First-principles data

V5MoFe2 (I4/mmm) by hybrid DFT (HSE06) => B0 243 GPa
HfSnS4 (#74), Al_Hf, 1 in 4 by DFT (PBEsol) => substitution energy E_sub 2.60 eV
Ag3CuIn3 (P63/mmc), (10-11) surface, 7.6 Å film by optPBE-vdW (remark: doubtful: it includes the strain energy of another functional's geometry) => γ_surf 0.70 J m⁻²
Zn6S3Se2Te (#156), O_i^0, 36-atom cell, from the pure elements by hybrid DFT (HSE06) => E_f 0.24 eV
Zn5S2Te3 (#119) by DFT (PBEsol) => B0 59 GPa
Ti5Mo3 (#25), B_i^0, 32-atom cell by r²SCAN+SOC => near-Fermi-level density of states (DOS, window half-width ≈ 0.4 eV) 1.224 states/eV per atom
Hf6PtSn (#200) by r²SCAN+SOC => near-Fermi-level density of states (DOS, window half-width ≈ 0.4 eV) 0.886 states/eV per atom
beta-Mn3Al9Si by PBEsol+SOC (remark: doubtful: the moment doesn't fit the electron count, so bands are partly filled on this k-mesh) => largest local magnetic moment (spin contribution) 1.160 μ_B, magnitude of the largest atomic orbital magnetic moment 0.014 μ_B
CePd2Si2, (100) film, about 8 Å thick, with Ca for the outermost Ce by DFT (r2SCAN) (remark: doubtful) => spin polarization near the Fermi level 18.68 %, largest local magnetic moment (spin contribution) 0.751 μ_B
half-Heusler ScNiBi(110) slab (#216), 10.9 Å film by DFT-LDA (remark: doubtful: it includes the strain energy of another functional's geometry) => γ_surf 1.47 J m⁻²
filled Re3B-type V3PN(110) slab, 8.8 Å film by DFT (r2SCAN) => E_vac − EF 3.93 eV
YB4(101) slab (#127), 5.2 Å film by SevenNet-l3i5 (machine-learned potential) => γ_surf 2.01 J m⁻²
TiRhPtPd (#2) by HISS+SOC => computed VBM–CBM gap 0.00 eV
Hf3TiPt6Ni6 (#42) by MACE-MPA-0 (machine-learned potential) => atomic volume 14.4 Å^3/atom
CsAuC2(110) slab (#123), 6.7 Å film by HSEsol => conduction band minimum below the vacuum level 2.23 eV
U2SbN2(101) slab (#139), 7.3 Å film by HISS => net magnetic moment μ 0.60 μ_B/atom
VRuGa(110) slab (#107), 10.6 Å film by r²SCAN+SOC => near-Fermi-level density of states (DOS, window half-width ≈ 0.2 eV) 0.690 states/eV per atom
In3Ga3As2Sb4 (#21) by DFT (PBEsol) => formation energy per atom 0.01 eV/atom
SrIr2Si2 (I4/mmm) by BLYP (remark: doubtful: it includes the strain energy of another functional's geometry) => formation energy per atom -0.82 eV/atom
Y5ScCu4 (#123) by hybrid DFT (HSE06) (remark: doubtful: it includes the strain energy of another functional's geometry) => formation energy per atom -0.18 eV/atom
Nb4AlGeC2(11-20) slab (#187), 7.9 Å film by vdW-DF3-opt2 => E_vac − EF 4.14 eV
PtAu2Zn (#119), Pt_Au^0 (site 2 of 2), 32-atom cell, from the pure elements by r²SCAN+SOC (remark: doubtful: it includes the strain energy of another functional's geometry) => E_f -0.04 eV
Na6LaLuAs4 (C2/m) by PET-OMAD-S (machine-learned potential) => B0 39 GPa
Ag2HfCl6 (#162) by rVV10 => electron effective mass m* 0.68 mₑ